DFT results

Calculations on tetragonal Pb2LaNbO6 (I4/m, #87) with DFT (PBEsol) yield an E_f of -2.23 eV/atom.
Calculations on trigonal Ta2Nb2VN5 (P3m1, #156) with WC (remark: doubtful: it includes the strain energy of another functional's geometry) yield an E_f of -1.32 eV/atom.